Computed values

dipotassium pentafluoroaluminate [P4/mmm, tetragonal] / HSE06 / energy of formation: -3.38 eV/atom
Hf2PbGeO8 [Cmm2, orthorhombic] / AM05 (remark: doubtful: it includes the strain energy of another functional's geometry) / energy of formation: -2.24 eV/atom